DFT results

wurtzite GaN in P6₃mc, hexagonal, V_N, defects of charge +3 at 1×10²⁰ cm⁻³, no scattering by free electrons or holes, mean over crystal directions by HSE06 (partly with r2SCAN force constants) + T-matrix and Boltzmann transport (remark: the same calculation in r2SCAN missed its lab check on dopants that give free carriers; the defect's scattering is probably a little low; a lower structure may have been missed; this charge state may not be the stable one) => phonon thermal conductivity at 200 K 136 W/m-K, phonon thermal conductivity at 400 K 77.0 W/m-K, phonon thermal conductivity at 600 K 56.6 W/m-K
clean (110) facet of W, reaction Hf(NMe2)4 → Hf(NMe2)3* + NMe2* (Hf(NMe2)4 = tetrakis(dimethylamido)hafnium) at a full inhibitor layer of acetic acid (bound by AcOH → C2H3O2* + ½ H2; 7.4 per nm²), surface cell area 1.48 nm², p = 10 Pa by transition-state theory on optB88-vdW//r2SCAN+rVV10 (remark: not checked against measurements; from a constrained structure, not a true saddle; the final products' energy is unknown; the inhibitors move aside, over an unknown barrier; with estimated vibrations) => lg(r_net / s⁻¹) per site, competing pathways excluded, T = 150 °C -77.0, lg(r_net / s⁻¹) per site, competing pathways excluded, T = 250 °C -63.6, lg(r_net / s⁻¹) per site, competing pathways excluded, T = 350 °C -54.5